First-principles data

Calculations on substitutional zinc on the gallium site in GaAlNP [Pmm2] (1 in 8) with PBEsol yield a DOS within ~0.4 eV of E_F of 0.126 states/eV per atom.
Calculations on substitutional bismuth on the tellurium site (next to 3 Nb) in NbWS2Te2 [P3m1] (25% Bi) with PBE+D3(BJ) (remark: doubtful) yield a DOS within ~0.4 eV of E_F of 0.414 states/eV per atom.
Calculations on the neutral hydrogen interstitial in W2CuAl5 [P4/mmm] (32-atom cell) with PBEsol yield a DOS within ~0.4 eV of E_F of 0.197 states/eV per atom.
Calculations on Hf4Zr6AlVN12 [C2] with PBEsol yield a DOS within ~0.4 eV of E_F of 0.342 states/eV per atom, a spin polarization around the Fermi energy of 10.67 % and a mixing energy relative to Hf2Zr3VN6 and Hf2Zr3AlN6 in the C2 structure of 4.240 meV per atom.
Calculations on substitutional tin on the titanium site in ordered Hf0.5Ti0.5N [P-6m2] (1 in 9) with PBE yield a DOS within ~0.4 eV of E_F of 0.316 states/eV per atom.
Calculations on BaHfCCl [R3m] with PBEsol yield a DOS within ~0.4 eV of E_F of 0.358 states/eV per atom.
Calculations on a neutral Si vacancy in CoNiSi4 [P4/mmm] (24-atom cell) with PBE yield a DOS within ~0.4 eV of E_F of 0.322 states/eV per atom.
With PBE, we obtain for a neutral tantalum self-interstitial in Hf3TaSe7Te [P3m1] (36-atom cell) a DOS within ~0.4 eV of E_F of 0.416 states/eV per atom.
Calculations on Zr4Co7Si6 [Im-3m] with PBEsol (remark: doubtful) yield a DOS within ~0.4 eV of E_F of 0.387 states/eV per atom.
Calculations on Nb4SiCN2 [I4/mmm] with SCAN yield a DOS within ~0.4 eV of E_F of 0.503 states/eV per atom.
Calculations on substitutional bismuth on the silicon site (next to 1 Si and 3 Sn) in Si3CSn2 [P3m1] (1 in 12) with r2SCAN yield a DOS within ~0.4 eV of E_F of 0.190 states/eV per atom.
With PBE, we obtain for N substituting for C in NbWAlC [P-6m2] (1 in 8) a DOS within ~0.4 eV of E_F of 0.486 states/eV per atom.
Calculations on substitutional zinc on the aluminum site in RuCuAl4 [P4/mmm] (3.12% Zn) with optB88-vdW yield a DOS within ~0.4 eV of E_F of 0.369 states/eV per atom.
Calculations on Mg5In2 [C2/m] with r2SCAN yield a DOS within ~0.4 eV of E_F of 0.340 states/eV per atom.
With PBE, we obtain for HfTaV4 [R-3m] (remark: doubtful) a DOS within ~0.4 eV of E_F of 1.458 states/eV per atom.
Calculations on substitutional tungsten on the titanium site in rocksalt titanium carbide [Fm-3m] (1 in 16) with PBEsol yield a DOS within ~0.4 eV of E_F of 0.199 states/eV per atom.